Computed values

PBEsol+D3(BJ) predicts that a (100)-oriented cristobalite-type germanium dioxide surface (No. 92) (film 10.0 angstroms in thickness) has an ionization potential (IP) of 7.96 eV.
r2SCAN predicts that a (101)-oriented Ag3Cu2 surface (No. 129) (film 11.2 angstroms in thickness) has a mean nearest-neighbor separation of 2.639 Å, a film thickness (nucleus to nucleus) of 10.90 Å and a shortest interatomic distance d_min of 2.397 Å.